## AlAs₀.₆₂₅Sb₀.₃₇₅/GaAs₀.₆₂₅Sb₀.₃₇₅, strained to InP (001)
HSE06+SOC results
conduction band offset ΔEc (positive if lower in AlAs₀.₆₂₅Sb₀.₃₇₅): -0.404 eV
valence band offset ΔEv (positive if lower in GaAs₀.₆₂₅Sb₀.₃₇₅): -0.482 eV
calculated bandgap of AlAs₀.₆₂₅Sb₀.₃₇₅: 1.52 eV
calculated bandgap of GaAs₀.₆₂₅Sb₀.₃₇₅: 0.637 eV

## orthorhombic YF₃ (010) with a hexagonal Sm (0001) overlayer
r2SCAN+rVV10 with HSE06 band edges results
remark: this method failed a lab check: a barrier's change between two metals on one substrate; 4f levels left out
ΦBn: 2.43 eV
ΦBp: 7.89 eV

## ML HfSe₂ on a CoSi₂ (111) electrode
r2SCAN+rVV10 with HSE06 band edges results
remark: this method failed a lab check: a barrier's change between two contacts, against spectra
ΦBn: 0.288 eV
ΦBp: 0.848 eV

## kesterite-type Cu₂ZnGeTe₄ (001) on cubic SrTiO₃ (100)
r2SCAN+rVV10 with HSE06 band edges results
valence band offset ΔEv (positive if lower in SrTiO₃): 1.61 eV
conduction band offset ΔEc (positive if lower in SrTiO₃): -1.33 eV

## R-3m GeSb2Te4(0001) on F-43m ZnS(110)
r2SCAN+rVV10 results
interface separation energy: 0.271 J m⁻²
minimum interfacial distance: 3.24 Å
interfacial dipole: -0.389 eV

## ZnO/Cd0.25Zn0.75O on Cd0.25Zn0.75O(10−10)
HSE06+SOC results
remark: this method failed a lab check: barrier for holes
valence band offset ΔEv (positive if lower in Cd₀.₂₅Zn₀.₇₅O): -0.0319 eV

## Fm-3m PtSn2(111) on P-6m2 WC(10-11)
r2SCAN+rVV10 results
interface separation energy: 2.68 J m⁻²
minimum interfacial distance: 2.47 Å
contact potential Vc: 0.0210 eV

## spinel MgSc₂S₄ (100)/cubic Si (100), coincidence cell 2
r2SCAN+rVV10 results
interface separation energy: 1.48 J m⁻²
minimum interfacial distance: 2.16 Å
interfacial dipole: 1.04 eV

## Bi3Sr on amorphous HfO2
r²SCAN results
remark: a learned potential made the glass
vacuum work function of the separated metal slab: 2.60 eV
unrelaxed W_sep: 1.34 J m⁻²

## Aurivillius-phase SrBi₂Ta₂O₉ (Cmc2₁)
r²SCAN results
ρ: 8.66 g/cm^3
formation energy ΔEcp relative to the most competing phases: -19 meV atom⁻¹
atomisation energy per atom: 5.99 eV per atom
experiment: density 8.801 g/cm³ (from XRD lattice parameters)

## tetragonal Ba₃In₂O₆ (001) on cubic InP (100)
r2SCAN+rVV10 with HSE06 band edges results
valence band offset ΔEv (positive if lower in InP): -1.60 eV
conduction band offset ΔEc (positive if lower in InP): -0.870 eV

## YScO₃/SrTiO₃, strained to YAl₀.₂₅Lu₀.₇₅O₃ (001)
a dielectric-dependent hybrid+SOC results
valence band offset ΔEv (positive if lower in SrTiO₃): -0.286 eV
calculated bandgap of YScO₃: 6.59 eV
calculated bandgap of SrTiO₃: 3.38 eV